Calculated properties

| Crystal | Space group | Case | experimental value | Theory | Remark | E_f [eV/atom] |
|---|---|---|---|---|---|---|
| TaW3CN3 | Pmm2 | - | - | PET-OMat-S (machine-learned potential) | - | -0.49 |
| CaHgF4 | P4/mmm | 1 + 1 superlattice | - | DFT (PBEsol) | - | -2.69 |
| Cd2SnPbGe2P2As2 | P1, no. 1 | - | - | PET-OMAD-S (machine-learned potential) | - | 0.01 |
| ordered Al0.6Ga0.4As | Imm2, no. 44 | - | - | DFT (PBEsol) | - | -0.39 |
| Al2GeTe | I-42d, no. 122 | - | - | PET-MAD-S 1.6 (machine-learned potential) | - | -0.27 |
| Y3AgAl3Ge2 | P-62m, no. 189 | - | - | DFT (PBEsol) | - | -0.69 |
| TiNbMg | Imm2, no. 44 | - | - | DFT-LDA | doubtful: it includes the strain energy of another functional's geometry | 0.21 |
| IrPTe | Pca21, no. 29 | - | - | PET-MAD-S 1.6 (machine-learned potential) | - | -0.59 |
| Sc4In3N7 | R3m | - | - | PET-OMat-S (machine-learned potential) | - | -0.99 |
| AuAl | P63/mmc | - | AuAl (β): formation enthalpy = -77.4 kJ/mol, or -0.401 eV/atom | DFT-LDA | - | -0.40 |
| TiTaCu2Ge4 | P4mm, no. 99 | - | - | optB88-vdW | doubtful: it includes the strain energy of another functional's geometry | -0.15 |
| Mg2ZnO3 | C2/m, no. 12 | - | - | optB88-vdW | doubtful: it includes the strain energy of another functional's geometry | -2.58 |
| BaSrCaFeSe6 | F-43m | - | - | r2SCAN+rVV10 | doubtful: it includes the strain energy of another functional's geometry | -1.20 |
| ordered Cd0.25Zn0.75Te | Pmm2, no. 25 | - | - | hybrid DFT (HSE06) | - | -0.61 |
| Ca2AlBiO6 | R3, no. 146 | - | - | DFT-LDA | doubtful: it includes the strain energy of another functional's geometry | -2.70 |
| Mn6ZnGaSn4 | P6/mmm, no. 191 | - | - | MACE-MPA-0 (machine-learned potential) | - | 0.01 |
| BaLaF5 | C2/c, no. 15 | - | - | PET-MAD-S 1.6 (machine-learned potential) | - | -4.39 |
| LiGeNO | Pmmn, no. 59 | - | - | DFT (PBEsol) | - | -1.11 |
| L12 TiNi3 | Pm-3m, no. 221 | - | TiNi3 (D024, P63/mmc): formation enthalpy = -140 kJ/mol | GAM | - | -0.37 |
| CdBi2HfO6 | R3, no. 146 | - | - | r2SCAN-L | - | -2.02 |
| ordered Ge0.625Si0.375 | P-4m2, no. 115 | - | - | hybrid DFT (HSE06) | doubtful: it includes the strain energy of another functional's geometry | 0.01 |
| ordered PbSi0.25Ge0.75 | R3m, no. 160 | - | - | DFT (PBEsol) | - | 0.33 |
| AgZnGe | F-43m | - | - | rev-vdW-DF2 | - | 0.17 |
| Zr2TiGeO8 | C222 | - | - | DFT (r2SCAN) | - | -3.06 |
| AuCd2AlSe4 | I-42m, no. 121 | - | - | hybrid DFT (HSE06) | - | -0.68 |
| ZrRhCo4 | F-43m, no. 216 | - | - | hybrid DFT (HSE06) | - | -0.33 |
| AgCuZnGeS4 | I-4, no. 82 | - | - | DFT-LDA | - | -0.50 |
| SrRuSn3 | I4mm | - | - | hybrid DFT (HSE06) | doubtful: it includes the strain energy of another functional's geometry | -0.37 |
| ordered Sn0.3Ge0.3Si0.4 | R3m, no. 160 | - | - | hybrid DFT (HSE06) | - | 0.12 |
| ordered Al0.75Ga0.25Te0.25Se0.5S0.25 | Pm, no. 6 | - | - | PET-MAD-S 1.6+D3(BJ) (machine-learned potential) | - | -0.74 |
| HfTaIn4 | P4/mmm, no. 123 | - | - | rev-vdW-DF2 | - | 0.00 |
| Li2AuAs | Cmcm, no. 63 | - | - | hybrid DFT (HSE06) | doubtful: it includes the strain energy of another functional's geometry | -0.63 |